First-principles data

According to r²SCAN with spin–orbit coupling, rhombohedral SrAgSeBr (space group R-3m) has a spin-orbit-induced spin splitting in the valence band of 0.00 meV, a spin-splitting parameter α of the valence band of 0.00 eV Å, a CB spin splitting of 0.00 meV and a spin-splitting coefficient α for conduction electrons of 0.00 eV Å.

At the r²SCAN with spin–orbit coupling level, NaCl-type CuCl shows a spin-orbit-induced spin splitting in the valence band of 0.00 meV, a spin-splitting parameter α of the valence band of 0.00 eV Å, a CB spin splitting of 0.00 meV and a spin-splitting coefficient α for conduction electrons of 0.00 eV Å.

According to r²SCAN with spin–orbit coupling, rhombohedral Na2HfI6 (space group R-3) has a spin-orbit-induced spin splitting in the valence band of 0.00 meV, a spin-splitting parameter α of the valence band of 0.00 eV Å, a CB spin splitting of 0.00 meV and a spin-splitting coefficient α for conduction electrons of 0.00 eV Å.

According to r²SCAN with spin–orbit coupling, trigonal Ca3P6O6N8 (space group P-3) has a spin-orbit-induced spin splitting in the valence band of 0.00 meV, a spin-splitting parameter α of the valence band of 0.00 eV Å, a CB spin splitting of 0.00 meV and a spin-splitting coefficient α for conduction electrons of 0.00 eV Å.

According to r²SCAN with spin–orbit coupling, tetragonal RbAg2VO4 (space group I-42m) has a spin-orbit-induced spin splitting in the valence band of 0.00 meV and a CB spin splitting of 0.00 meV.

At the r²SCAN with spin–orbit coupling level, monoclinic RuAsTe (space group P21/c) shows a spin-orbit-induced spin splitting in the valence band of 0.00 meV, a spin-splitting parameter α of the valence band of 0.00 eV Å, a CB spin splitting of 0.00 meV and a spin-splitting coefficient α for conduction electrons of 0.00 eV Å.

According to r²SCAN with spin–orbit coupling, monoclinic CsHfS3 (space group C2/c) has a spin-orbit-induced spin splitting in the valence band of 0.00 meV, a spin-splitting parameter α of the valence band of 0.00 eV Å, a CB spin splitting of 0.00 meV and a spin-splitting coefficient α for conduction electrons of 0.00 eV Å.

At the r²SCAN with spin–orbit coupling level, monoclinic BiPtO3 (space group P21/m) shows a spin-orbit-induced spin splitting in the valence band of 0.00 meV, a spin-splitting parameter α of the valence band of 0.00 eV Å, a CB spin splitting of 0.00 meV and a spin-splitting coefficient α for conduction electrons of 0.00 eV Å.